PBE run on HfTiO4 (hafnium titanium oxide) (P2_1/c, monoclinic) finished: unit-cell edge length a = 5.657 angstrom, b lattice parameter = 4.778 angstrom, lattice parameter c = 5.675 angstrom, ρ_calc = 6.852 g/cm³, mean distance to the closest neighbouring atom = 1.986 angstrom, ∠(a, c) of the conventional cell = 113.5 °; vs measured: HfTiO4 (Pbcn): density = 7.21 g/cm³
r2SCAN run on Nb, (1 1 1) facet, 8.5-Å-thick slab finished: DOS near EF (about ±0.2 eV) = 1.256 states/eV per atom
r2SCAN run on Ta4NbVN6 (P3) finished: volume = 11.1 Å³ per atom
revPBE run on fcc Ru, (1 1 1) facet, 8.7-Å-thick slab finished: electron work function = 4.79 eV; vs measured: Ru (P63/mmc): work function = 4.5 eV
revPBE run on KRbSn2O3 (potassium rubidium tin oxide) (R-3m, rhombohedral) finished: direction-averaged hole mass mh (harmonic mean) = 0.261 m0
PBE run on tetragonal WSi2 (I4/mmm), Mo substituting for W, under -2.4% of biaxial strain in the (001) plane, 1 in 9 finished: DOS near EF (about ±0.4 eV) = 0.149 states/eV per atom
PET-OMat-S (machine-learned potential) run on Fe3Si (Fm-3m), As substituting for Si, 1 in 8 finished: substitution energy E_sub = 1.05 eV
PET-MAD-S 1.6 (machine-learned potential) run on Sn2Si3 (tin silicide) (C2/m, monoclinic), P replacing Sn (PSn) (next to 1 Si and 3 Sn), on 1 of 12 sublattice sites finished: substitution energy E_sub = -0.63 eV
HSE06@PBE run on corundum-type In2O3, (0001) facet, 12.3-Å-thick slab finished: calculated direct band gap = 2.591 eV; vs measured: bulk In2O3 (bixbyite, Ia-3): band gap = 2.9 eV (direct)
HSE06 run on Sb2Se2Te, Si replacing Sb (SiSb) (next to 6 Se) in a sheet, -1.6% in-plane biaxial strain, 12.5% Si doping (remark: doubtful) finished: electron affinity = 5.00 eV
HSE06 run on ZrSe2 (zirconium selenide), 2D slab finished: calculated energy gap = 1.18 eV
r2SCAN+D3(BJ) run on YbMg2Sb2 (ytterbium magnesium antimonide) (P-3m1, trigonal), (0001) facet, 22.2-Å-thick slab (remark: 4f levels left out) finished: VBM depth below vacuum = 3.90 eV
r2SCAN run on InTaS2Se2 (Pm, monoclinic), 2D slab, 1-layer slab finished: calculated energy gap = 0.48 eV
PBEsol run on ScSi2NbO8 (I-4m2, tetragonal), Fe replacing Si (FeSi) (site 1 of 2), on 1 of 6 sublattice sites finished: M_tot per cell = 4 μ_B, maximum local spin moment = 2.616 μ_B
PBEsol run on MgZn3O4 (magnesium zinc oxide) (P3m1, trigonal), neutral Zn vacancy (VZn) (site 6 of 6), 48 atoms per supercell finished: average displacement of first-nearest-neighbor atoms away from the defect site = 0.279 angstrom, maximum displacement of a host atom from its unrelaxed position = 0.301 angstrom
LDA+U run on TiGe2O6 (C2, monoclinic), (0 0 1) facet, 5.9-Å-thick slab finished: electron affinity = 5.34 eV